DFT results

When CoNi3Sn2 (space group P-3m1) ((0001) biaxial strain, ε = -1.2%) is calculated with PBEsol, the volume is 13.1 Å³ per atom. When Rb2Al2PbSn (space group P4mm) is calculated with r2SCAN, the volume is 33.0 Å³ per atom.